DFT results

RPBE on r2SCAN+rVV10 geometries run on single tungsten atom on free-standing graphene with a C monovacancy under a 6% biaxial tensile strain (remark: the same calculation in r2SCAN+rVV10 missed its lab check) finished: binding energy (at its deepest site, against the free atom, positive if bound) = 9.17 eV, energy relative to the free atom (at the transition state for passing through) = -7.31 eV, energy relative to an adatom on the pristine sheet (at its deepest site) = -8.78 eV, energy relative to an adatom on the pristine sheet (at the transition state for passing through) = -6.92 eV
HSE06 ΔSCF on r2SCAN+rVV10 geometries run on amorphous Al2O3 with 7.2 OH per nm², Al atom (bonded to C and 2 Cl, and to O of the surface) of intact adsorbed AlMeCl2, coverage 0.90 per nm² (remark: not checked against measurements; one small patch, and a learned potential made the glass; the surface is metastable, as it has a lower form) finished: core-level Al 2p3/2 binding-energy shift (relative to Al bonded to C and 2 Cl in gaseous AlMeCl2) = -2.03 eV
HSE06 run on HfO2 [Pca21], N on O's site, in its lowest form at each charge (remark: not checked against measurements) finished: relaxation volume (charge 0) = 1.9 Å³
HSE06 on r2SCAN+rVV10 geometries run on Ca:ZrO2 in the antipolar Pbca phase, 3.12 cation% Ca, with compensating V_O on 1.56% of O sites, on a (001) polar-phase template at +2% epitaxial strain, in its own energetically favored orientation, one Zr31CaO63 quasirandom configuration (remark: not checked against measurements) finished: highest filled level relative to the polar Pca21 film's (aligned at the anions) = -0.10 eV, lowest empty level relative to the polar Pca21 film's (aligned at the anions) = 0.22 eV
RPBE//rev-vdW-DF2 run on cyclo[C(C(C)(CH3))CHCC(CH2)CHCH]/Ru(0001) adsorption system (remark: the same calculation in rev-vdW-DF2 missed its lab check) finished: formation energy (against CH4(g) and H2(g)) = 11.88 eV
rev-vdW-DF2 run on the reaction Al(CH3)2Cl* → Al(CH3)Cl* + CH3* on Al-terminated θ-CuAl2(001) precovered with 6.8 CH3 per nm², 1.46 nm² cell (remark: this method missed its lab check on clean surfaces' barriers; the surface itself rearranges; the layer rearranges into a higher form than its reference, and a lower one may exist; it binds differently on the clean surface) finished: energy of the transition state less that on the clean surface, both relative to the gas = 1.66 eV
ωB97M-V//ωB97X-D3(BJ) run on gas-phase dissociation GeF4(thf)⁻ (in loosely held pieces) → GeF3(thf)⁻ (as loosely held pieces) + F, thf: tetrahydrofuran (remark: not checked against measurements) finished: dissociation energy at 0 K = 2.83 eV
PBE0-D3(BJ)/SMD//B3LYP-D4 run on the aqueous cleavage of the Si-N bond of Si(OH)3-NHSi(CH3)3 (a cluster model of SiCN) by OH⁻, 3 further explicit waters, etchant at 1 mol/L, an alternative to the lowest path found, associative path (remark: this method missed its lab check; ωB97M-V's Si-N barriers are far below those from measured etch rates) finished: Gibbs energy barrier at 25 °C (largest rise from the reactants or any minimum reached first) = 62.1 kJ/mol
ωB97M-V//ωB97X-D3(BJ) run on gas-phase dissociative ionization e⁻ + NbEtF4 → NbF4 + C2H5⁺ + 2 e⁻ (remark: not checked against measurements) finished: thermochemical threshold energy at 0 K = 10.16 eV
PBE0-D3(BJ)//ωB97X-D3(BJ) run on the gas-phase dissociative ionization e⁻ + GeHMe3 → GeHMe2 + CH3⁺ + 2 e⁻ (remark: not checked against measurements) finished: thermochemical threshold energy at 0 K = 13.30 eV
PBE0-D3(BJ)//ωB97X-D3(BJ) run on electron-impact fragmentation of SO2Br gas into the cation SOBr⁺ and the atomic anion O⁻ (remark: not checked against measurements) finished: thermochemical threshold energy at 0 K = 11.83 eV
r2SCAN ΔSCF on r2SCAN+rVV10 geometries run on bare Co(0001), surface Co atom (bonded to 9 Co, and to Cl of the adsorbate; 0.1 Å above the adsorbate-free surface's top heavy atom; one of 6 alike) beside reacted Cl2 (split into 2 × Cl (on Co)), coverage 1.19 per nm² (remark: other products may be lower; about the mean of a spin-split line) finished: core-level Co 2p3/2 binding-energy shift (relative to the substrate's own line) = -0.18 eV, initial-state part of the Co 2p3/2 shift (relative to the substrate's own line) = -0.20 eV, final-state (screening) part of the Co 2p3/2 shift (relative to the substrate's own line) = 0.02 eV
HSE06 run on beta-Si3N4, C_i, charge +3, spin 1/2, about Cs symmetry, nucleus: Si with 4 N at 1.70 to 1.86 Å, 2.83 Å from the atom with the most spin, mean of 2 alike (remark: the isotropic part lacks core polarization) finished: isotropic ²⁹Si hyperfine coupling a = -27.7 MHz, axial ²⁹Si hyperfine coupling b (A∥ = a + 2b) = -2.40 MHz
PBEsol ΔSCF on r2SCAN+rVV10 geometries run on clean NiAl(110) slab, surface Al atom (bonded to 6 Ni and 4 Al, and to O and C of the adsorbate; 0.1 Å above the adsorbate-free surface's top heavy atom) beside reacted Cr(CO)6 (split into C5CrO5 (on Al and Ni) and CO (on Ni)), surface coverage 1.08 nm⁻² (remark: its lab check passed, but had no case like this; its calibration, in a metal, may not carry over; other products may be lower) finished: core-level Al 2p3/2 binding energy (from the Fermi level, calibrated to one measured line) = 72.99 eV
rev-vdW-DF2 run on H atom transfer from adsorbed CHNH to the Si-terminated Mo3Si(110) surface, leaving HCN* (remark: this method missed its lab check) finished: activation barrier from the adsorbed reactant = 1.38 eV
r2SCAN+rVV10 run on Hf,C-codoped wurtzite Al0.67Sc0.33N with 4.17% of the cation sites occupied by Hf and 4.17% of the anion sites by C, fully relaxed, single Al30Sc16Hf2C2N46 SQS finished: mean Born effective charge of N (perpendicular to c) = -2.82 e, mean Born effective charge of N (along c) = -2.98 e, mean Born effective charge of C (perpendicular to c) = -2.64 e, mean Born effective charge of C (along c) = -3.71 e
ωB97M-V//ωB97X-D3(BJ) run on loss of NH2 from Ge(NH2)2 to give Ge(NH2) in the gas phase (remark: not checked against measurements) finished: bond dissociation energy at 0 K = 3.60 eV
HSE06+rVV10 on r2SCAN+rVV10 geometries run on Re adatom on free-standing DV-graphene with 4 rim C atoms exchanged for N (remark: the same calculation in r2SCAN+rVV10 missed its lab check; a second code binds it more weakly) finished: binding energy (at its deepest site, against the free atom, positive if bound) = 6.98 eV, energy relative to the free atom (at the transition state for passing through) = -6.99 eV
LAK ΔSCF on r2SCAN geometries run on non-crystalline In–Ga–Zn oxide with [In]:[Ga]:[Zn] = 5:1:3, metal with a share of the trapped electrons at an O vacancy (charge 0) (remark: not checked against measurements; a learned potential made the glass; some sites may ionize in a larger cell; some sites aren't minima in HSE06) finished: core-level In 3d binding-energy shift (relative to its element's mean in the defect-free film, mean over the 6 sites where it's bonded to 5 O) = -0.41 eV
r2SCAN + T-matrix and Boltzmann transport run on zinc-blende BP, As_B, defect conc. 1E20/cm³, charge 0 (remark: this method missed its lab check; rough, as its electronic state depends on the k-points) finished: lattice thermal conductivity at 300 K (with only the defect's mass change) = 168 W/(m K), lattice thermal conductivity at 300 K (with only the defect's force-constant change) = 172 W/(m K)
HSE06 run on N on O's site in amorphous Ga-Zn oxide (Ga:Zn = 1:2), at an O site originally bonded to Ga at 1.87 Å, Zn at 1.99 Å, Zn at 2.20 Å, Zn at 2.21 Å, Fermi level at the conduction band minimum, against ½N2 and ½O2 (remark: a learned potential made the glass; not checked against measurements, and a related check on crystals missed; a single hole may be bound too weakly; one site in one model) finished: formation energy (charge 0) = 4.23 eV
ωB97M-V/SMD//B3LYP-D4 with no outer waters run on aqueous conversion of [Y(HPO4)(H2O)8]⁺ (capped square antiprismatic, singlet, ligand bound by 1 phosphoryl O, protonated at phosphoryl O) to [Y(HPO4)(H2O)7]⁺ (square antiprismatic, singlet, ligand bound by 1 phosphoryl O, protonated at phosphoryl O), balanced by liquid water; ligand, in any protonation state: phosphate (remark: not checked against measurements) finished: standard Gibbs energy change at 25 °C = -7.6 kJ/mol
r2SCAN+rVV10//rev-vdW-DF2 run on Br adatom overlayer on Hf/N-terminated HfN(100), 1.03 nm² surface supercell (remark: not checked against measurements; a forced packing, past saturation; the program warned about an electronic state) finished: mean formation energy per adsorbate (9.7 per nm², against Br2(g)) = -2.50 eV
rev-vdW-DF2 run on SiCl3N(C(CH3)(NCH(CH3)2))(CH(CH3)2) adsorbed on the mixed Co/Si termination of CoSi(100) (remark: this method missed its lab check; a lower, chelated state may have been missed) finished: adsorption energy (negative if bound) = -0.86 eV, formation energy (against CH4(g), NH3(g), SiH4(g), HCl(g) and H2(g)) = 2.86 eV
rev-vdW-DF2//r2SCAN+rVV10 run on hydroxylated β-Ga2O3(010) surface (initially 5.8 terminal OH nm⁻² and 5.8 bridging OH nm⁻²) at an adsorbed HF coverage of 0.7 nm⁻², surface unit cell of 1.37 nm² finished: shift of the vacuum level from the unmodified surface (against the potential deep in the slab) = 0.23 eV
r2SCAN-D4//ωB97X-D3(BJ) run on gas-phase dissociative electron attachment e⁻ + GaF3(PMe3) → GaF2(PMe3) + F⁻ (remark: not checked against measurements) finished: thermochemical threshold energy at 0 K = 2.26 eV
a collision-limit estimate on ωB97M-V//PBE0-D3(BJ) run on gas-phase reaction InF3(PMe3) → InF3 + PMe3 (remark: not checked against measurements) finished: log10 of an upper bound on the high-pressure rate constant in s⁻¹ (200 °C) = 0.2, log10 of an upper bound on the high-pressure rate constant in s⁻¹ (300 °C) = 3.2, log10 of an upper bound on the high-pressure rate constant in s⁻¹ (400 °C) = 5.3
B2GP-PLYP-D3(BJ)//ωB97X-D3(BJ) run on gaseous NbS, name: niobium monosulfide (remark: not checked against measurements; spin-contaminated) finished: vertical ionization energy = 7.25 eV, adiabatic ionization energy = 7.23 eV
r2SCAN+rVV10 run on bare surface of noncrystalline InGaZnO4, etch step CH2F2(g) → CH2F (on 1 O) + F (on 2 Zn) (CH2F2 breaking its C-F bond), 1.16 nm² supercell (remark: one patch of a glass that a learned potential made; charges from the smooth valence density) finished: Bader charge of the reacting Zn atom at the transition state = 1.33 e, Bader charge of the reacting O atom at the transition state = -1.13 e, Bader charge of the reacting C atom at the transition state = 0.89 e, Bader charge of the reacting F atom at the transition state = -0.67 e
r²SCAN run on rs-Al0.67Sc0.33N with 12.5% Ge and 4.17% charge-compensating vacancies on the cation sites, fully relaxed, single Al24Sc16Ge6N48 SQS (remark: the same calculation in r2SCAN+rVV10 missed its lab check) finished: energy relative to the wurtzite phase = 173.5 meV per formula unit
ωB97M-V//ωB97X-D3(BJ) run on the gas-phase dissociation Si(OH)(OMe)2⁻ → Si(OH)(OMe) + OCH3⁻ (remark: not checked against measurements) finished: dissociation energy at 0 K = 2.68 eV
rev-vdW-DF2 run on BF/Mo(321) adsorption system finished: net Bader charge on the adsorbate = -0.62 e, work function change on adsorption (one adsorbate per 1.11 nm²) = 0.15 eV, highest harmonic wavenumber of the adsorbate = 1104 cm-1